At the DFT-LDA level, Ir3RhAl4 (P2/m) (remark: doubtful: it includes the strain energy of another functional's geometry) shows an E_f of -0.78 eV atom⁻¹.
According to OFR2, CoIrNiSi6 (P3m1) has an E_f of -0.44 eV atom⁻¹.